Calculated properties

We ran HSE06+D3 on wurtzite copper hydride and found that its compression modulus is 123 GPa. Experiment gives it a bulk modulus of 72.5 GPa (298 K, DAC XRD compression).

When spinel zinc gallate (Fd-3m, no. 227) is calculated with vdW-DF3-opt2, the computed lowest direct bandgap is 2.62 eV.